Computed values

Q: What does transition-state theory on r²SCAN+rVV10 give for a single Nb adatom at an A step (with a square microfacet) of Cu(111) (remark: this method missed its lab check on barriers; the adatom is metastable, as it's lower once it enters or rearranges the surface)?
A: The periphery-diffusion hopping rate per path along the foot of the step at 25 °C is 1.1e+08 s⁻¹, the periphery-diffusion hopping rate per path along the foot of the step at 100 °C is 8.3e+08 s⁻¹, the periphery-diffusion hopping rate per path along the foot of the step at 250 °C is 8.3e+09 s⁻¹ and the periphery-diffusion hopping rate per path along the foot of the step at 400 °C is 3e+10 s⁻¹.

Q: What does r2SCAN give for Mg diffusion along the Σ11 (113)[1-10] symmetric tilt grain boundary in fcc Al (remark: this method missed its lab check)?
A: The E$_a$ along [1-10], with any defect formation energy included is 1.12 eV, the E$_a$ along [33-2], with any defect formation energy included is 1.51 eV, the activation energy difference relative to bulk diffusion, along the easiest direction is -0.32 eV and the activation enthalpy of s·δ·D$_{gb}$ relative to volume diffusion, lowest-energy direction is -0.46 eV.

Q: What does RPBE on r²SCAN+rVV10 geometries give for ferroelectric t-BaTiO$_3$(001) (P4mm) between (001)-oriented platinum plates with no voltage across them (17-cation-plane film, BaO-ended, fcc Pt epitaxially strained to the film, abrupt interfaces, one polar domain, outermost cation layer at the top interface 100 % Pb, negative bound charge at the top interface) (remark: not checked against measurements)?
A: The ΔΦ$_{Bn}$ (top interface, vs. stoichiometric interface) is 0.21 eV.

Task: estimate the rev-vdW-DF2 result for SiH3SiHSiH3 adsorbed on Si-terminated PtSi(011) (axes b < a < c) precovered with 3.8 CH2CHCH2 per nm² (1.58 nm² cell) (remark: this method missed its lab check on clean surfaces).
Answer: formation energy with SiH$_4$(g) and H$_2$(g) as reference states -0.56 eV and adsorption energy relative to that on the clean surface (positive = destabilized) 0.60 eV

Task: estimate the r2SCAN result for an O atom (bonded to 2 In and 2 Zn; 3.61 Å from the defect) at interstitial H (charge -1; as a hydroxyl; nearest metals Ga at 2.3 Å, Ga at 2.4 Å, In at 2.7 Å, In at 2.8 Å and In at 3.0 Å) in amorphous In-Ga-Zn oxide (In:Ga:Zn = 2:3:1) (remark: not checked against measurements; a learned potential made the glass; metals trap two of the electrons, and in HSE06 such forms are almost never as stable as charge +1; includes a lasting rearrangement of the glass; without the cell's charged background, about 0.2 eV higher per unit of positive charge; with the core hole its sign may differ).
Answer: initial-state O 1s core-level binding energy shift relative to the O average in the defect-free film 0.14 eV and change in the atom's initial-state O 1s binding energy on introducing the defect 0.49 eV

Q: What does r²SCAN+rVV10 give for planar-constrained hexagonal h-ZnO with 4.17% of the cations replaced by Na and 4.17% by Ga (zero pressure, one Zn$_{44}$Na$_2$Ga$_2$O$_{48}$ SQS)?
A: The average AIM (Bader) charge of Zn is 1.31 e, the average AIM (Bader) charge of Na is 0.85 e, the average AIM (Bader) charge of Ga is 1.94 e and the average AIM (Bader) charge of O is -1.32 e.

Task: estimate the rev-vdW-DF2//r²SCAN+rVV10 result for the reaction Al* + F* + HI(g) → AlI* + HF(g) at a top Al atom (originally bonded to 3 F and 3 O) on fluorinated α-Al2O3(0001), with 10.2 F per nm² (in a rebuilt form of the surface, 1.37 nm² cell) (remark: not checked against measurements; the surface has many rebuilt forms, and lower ones may exist).
Answer: reaction energy of ligand uptake 0.01 eV

Task: estimate the binary-encounter-Bethe (BEB) theory on Hartree-Fock orbitals with an ωB97M-V threshold result for gaseous Hf(NMe2)3(OH) (name: tris(dimethylamido)(hydroxo)hafnium) (remark: not checked against measurements).
Answer: total EI cross section (8 eV) 0.0748 Å², total EI cross section (10 eV) 1.06 Å², total EI cross section (12 eV) 2.14 Å² and total EI cross section (15 eV) 4.58 Å²

Task: estimate the BEEF-vdW on rescaled rev-vdW-DF2 geometries result for Ag in place of one Al atom 2.9 Å below the Al-terminated NiAl(100) surface (remark: the same calculation in rev-vdW-DF2 missed its lab check on pure metals).
Answer: E$_{seg}$ (vs. equivalent site 5.7 Å deep, negative when this site is preferred) -0.41 eV

Q: What does r²SCAN with HSE06 band edges give for a substitutional Ir impurity at the Nb site in ferroelectric LiNbO$_3$ (optimal growth conditions for doping, Ir at -0.66 eV and Nb at -7.72 eV on a chemical-potential scale where the pure elements are 0) (remark: not checked against measurements)?
A: The formation energy in the +4 charge state with the Fermi level at the valence band maximum is -4.64 eV, the formation energy in the +3 charge state with the Fermi level at the valence band maximum is -3.64 eV, the formation energy in the +2 charge state with the Fermi level at the valence band maximum is -2.52 eV, the formation energy in the +1 charge state with the Fermi level at the valence band maximum is -1.18 eV, the formation energy in the 0 charge state with the Fermi level at the valence band maximum is 1.29 eV and the formation energy in the -1 charge state with the Fermi level at the valence band maximum is 4.06 eV.

Task: estimate the r²SCAN+rVV10 result for an O dangling bond (backed by one Al) with added H near the interface of amorphous Al2O3 on monolayer MoS2 (0.3 Å deep in a-Al$_2$O$_3$, measured from interface 2) (remark: one site in one model; includes a wider rearrangement of the stack; a lower structure may be missing; a form with H as a separate proton is probably lower; not checked against measurements).
Answer: binding energy (positive if bound) relative to interstitial H 6.5 Å into the amorphous Al2O3 (Fermi level at the VBM of monolayer MoS2) -0.38 eV

Q: What does r2SCAN give for an In atom (bonded to 6 O; 3.58 Å from the defect) at an O vacancy (charge +2; the missing O was bonded to 4 In; nearest metals In at 1.8 Å, In at 2.4 Å, In at 2.9 Å, In at 3.0 Å and Zn at 3.2 Å) in amorphous indium zinc oxide with an atomic In:Zn ratio of 5:1 (remark: such values missed their lab check, which had only other elements; a learned potential made the glass)?
A: The ¹¹⁵In quadrupolar coupling constant C_Q is -206 MHz and the η$_Q$ is 0.84.

Task: estimate the HSE06-D3(BJ)//r²SCAN+rVV10 result for the reaction Al(NMe2)* + F* + HNMe2(g) → Al(NMe2)2* + HF(g) at a top Al atom (originally bonded to 5 F) on α-AlF3(11-20) (1.39 nm² cell) (remark: not checked against measurements; a state may be metastable).
Answer: reaction energy of ligand uptake 0.98 eV

Task: estimate the r2SCAN result for Ga on Al's site next to interstitial N in wurtzite AlN (P63mc) (charge +1, Cs symmetry).
Answer: N-N bond distance at the defect site 1.270 Å and net integrated spin magnetization 2 μ_B

Task: estimate the r2SCAN result for a complex of a substitutional Be impurity at the Al site and a substitutional O impurity at the As site in AlAs (charge 0, C3v symmetry, atom: the defect's Be, with 3 As as neighbours).
Answer: Einstein frequency along the stiffest axis (all other atoms fixed) 536 cm⁻¹, middle principal Einstein frequency of the atom with the rest of the lattice held fixed 535 cm⁻¹ and ν̃_E (softest axis, all other atoms fixed) 303 cm⁻¹

Q: What does r²SCAN+rVV10 give for an unsupported (110) nanosheet of 4 cation layers taken from the Pbcn polymorph of TiO$_2$ (isostructural with α-PbO$_2$) (2 adsorbed H$_2$O per face per 35 Å² surface unit cell, indices based on a 4.5 × 5.5 × 4.9 Å unit cell) (remark: not checked against measurements; these methods wrongly put other TiO2 phases below rutile)?
A: The energy relative to bulk rutile (P42/mnm) and isolated H$_2$O at 0 K is -43.9 meV per cation and the energy of the parent bulk crystal relative to bulk rutile (P42/mnm) is -26.6 meV per cation.

Q: What does HSE06 give for a substitutional Mo impurity at the Ga site in GaN (charge +1, spin 1, about C3v symmetry, nucleus: Mo with 4 N at 1.97 to 2.02 Å, part of the defect and with the most spin) (remark: not checked against measurements)?
A: The ⁹⁵Mo nuclear quadrupole coupling constant is -0.49 MHz and the quadrupolar asymmetry parameter η$_Q$ is 0.00.

Task: estimate the r²SCAN on HSE06 geometries result for a complex of a substitutional N impurity at the O site and a substitutional Y impurity at the Zr site in HfZrO$_4$ (Pc, no. 7) (polar orthorhombic phase, Hf and Zr in alternate (001) planes, charge +3, spin 1/2, on the O site with 1 Hf and 2 Zr at a mean 2.11 Å, about C1 symmetry, nucleus: Zr with 7 O at 2.07 to 2.36 Å, 3.2 Å from the atom with the most spin) (remark: the isotropic part is numerically unsure by about 3 MHz; the isotropic part lacks core polarization; in a test radical the isotropic part was over 25% off the all-electron value).
Answer: isotropic component of the ⁹¹Zr hyperfine tensor -14.6 MHz

Q: What does PBEsol ΔSCF on r²SCAN geometries give for a complex of a substitutional Y impurity at the Ca site and a vacancy on the Ca sublattice in CaF$_2$ (Fm-3m, no. 225) (charge -1, atom: Y with 8 F at 2.18 to 2.32 Å, part of the defect) (remark: such values missed their lab check, which had only other elements)?
A: The Y 3d core-level binding energy shift relative to substitutional Y on the Ca site in charge state +1 is -1.07 eV.

Q: What does r²SCAN+rVV10 give for a single Ni atom adsorbed on monolayer 1T-SnS$_2$ (remark: may depend on the cell and k-mesh)?
A: The shortest distance to an S atom at the transition state of the lowest-barrier hop is 2.18 Å, the Δz from the clean surface's topmost atom, at the saddle point of the hop with the lowest activation energy is 0.77 Å, the Bader charge at the saddle point of the lowest-barrier hop is 0.50 e and the absolute value of the Hirshfeld-projected spin moment on the adatom, easiest-hop TS is 0.65 μ_B.

Task: estimate the HSE06 result for near-interfacial oxygen vacancy in the HfO$_2$/GaN(0001) system (3.7 Å into amorphous HfO$_2$ from interface 1 (Ga face, (0001), of GaN), site bonded to 3 Hf) (remark: one site in one model; one charge is only metastable; the glass itself may hold the carrier; not converged with the cell's size; this method missed its lab check; includes rebonding).
Answer: vertical CTL from q = 0 to q = +1 with respect to the GaN VBM 2.46 eV, reorganization energy in the final charge state, q = 0 → +1 1.61 eV and mass-weighted distortion ΔQ (+1/0) 25.5 amu^½ Å

Q: What does harmonic transition-state theory on r²SCAN+rVV10//rev-vdW-DF2 give for WOF$_4$* → WOF$_3$* + F* on Si-terminated tetragonal WSi$_2$(112) with 14.5 F/nm² preadsorbed (slab cell with a surface area of 1.24 nm²) (remark: the same calculation in rev-vdW-DF2 missed its lab check on clean surfaces' barriers; the surface itself rearranges; the layer has a lower arrangement that the search missed; the layer rearranges into a higher form than its reference, and a lower one may exist; may include a further rebuilding of the surface; may be too fast, as any rise to the separated fragments isn't counted)?
A: The log10 of the forward rate constant in s⁻¹ at 200 °C is -10.0, the log10 of the forward rate constant in s⁻¹ at 300 °C is -6.2 and the log10 of the forward rate constant in s⁻¹ at 400 °C is -3.5.

Q: What does r2SCAN give for an In atom (with a share of the trapped electrons; neighbours O at 2.16, 2.30, 2.44, 2.47 and 2.56 Å; nearest metal Zn at 2.69 Å; 1.86 Å from the defect) at an O vacancy holding one H (charge -1; as H on metal; the missing O was bonded to 1 In and 2 Zn; nearest metals Zn at 1.8 Å, In at 1.9 Å, Zn at 1.9 Å, In at 3.1 Å and Ga at 3.5 Å) in amorphous In-Ga-Zn-O (In:Ga:Zn = 3:1:2) (remark: such values missed their lab check, which had only other elements; a learned potential made the glass; it may ionize in a larger cell; metals trap two of the electrons, and in HSE06 such forms are almost never as stable as charge +1)?
A: The ¹¹⁵In quadrupolar coupling constant C_Q is -416 MHz and the η$_Q$ is 0.21.

Q: What does r²SCAN with HSE06 band edges give for a substitutional Be impurity at the Ta site in LiNbO3-type LiTaO$_3$ (remark: a charge may not be stable)?
A: The ZPL (e⁻ capture at q = +1) is 3.48 eV.